CCSD(T)//ωB97X-D3(BJ) gives gaseous AsBr2 (name: arsenic dibromide) (remark: not checked against measurements; a ground state's spin is unsure) an adiabatic electron affinity Eea of 1.95 eV and a vertical detachment energy (VDE) of the anion of 2.02 eV.
HSE06+rVV10 on r2SCAN+rVV10 geometries gives one Li atom on free-standing monolayer h-BN with a 21.8° tilt boundary of pentagons and heptagons, with N-N bonds (remark: not checked against measurements) a cross-layer diffusion barrier from the global-minimum site of 2.23 eV.
r2SCAN+rVV10 predicts that wurtzite Al₀.₇₅Sc₀.₂₅N with Be on 8.33% of the cation sites and O on 8.33% of the anion sites (relaxed lattice parameters and positions (zero stress), one Al₃₂Sc₁₂Be₄N₄₄O₄ SQS, no configurational averaging) (remark: this method missed its lab check) has a thickness-extensional coupling factor squared, k_t² of 18.3 %.
r2SCAN meta-GGA predicts that V_O in a-In-Ga-O (In:Ga = 1:1) (mean over O sites coordinated by 2 In and 1 Ga) (remark: a learned potential made the glass; not checked against measurements) has a site energy relative to the O-site mean in charge state +2 of -0.02 eV.